Computed values

PET-OMat-S (machine-learned potential) predicts that Sn2Pd2Y in P4/nmm has a Voigt–Reuss–Hill shear modulus of 16.26 GPa, a Hill Young's modulus EH of 46.11 GPa, a stiffness matrix element C11 of 98.53 GPa, a stiffness matrix element C12 of 84.69 GPa, a stiffness matrix element C13 of 88.93 GPa and a stiffness matrix element C33 of 131.2 GPa. PBEsol gives RhLiK2H6 in Fm-3m a Voigt–Reuss–Hill shear modulus of 19.72 GPa, a Hill Young's modulus EH of 49.57 GPa, a stiffness matrix element C11 of 46.05 GPa, a stiffness matrix element C12 of 27.93 GPa, a stiffness matrix element C44 of 32.97 GPa and an ω_max(Γ) of the simulation cell of 1791 1/cm. PET-MAD-S 1.6 (machine-learned potential) gives CuPtZr4 in I422 a Voigt–Reuss–Hill shear modulus of 26.85 GPa, a Hill Young's modulus EH of 74.35 GPa, a stiffness matrix element C11 of 150.4 GPa, a stiffness matrix element C12 of 115.1 GPa, a stiffness matrix element C13 of 77.41 GPa and a stiffness matrix element C33 of 137.0 GPa. PET-MAD-S 1.6 (machine-learned potential) predicts that Sr2PoS in P4/mmm has a Voigt–Reuss–Hill shear modulus of 26.60 GPa, a Hill Young's modulus EH of 65.42 GPa, an alloy formation enthalpy from the Fm-3m parent compounds SrPo and SrS of 145.2 meV/atom, a νH of 0.230, a polycrystalline longitudinal elastic wave velocity vl of 3.850 km/s and an isotropic aggregate VS of 2.280 km/s.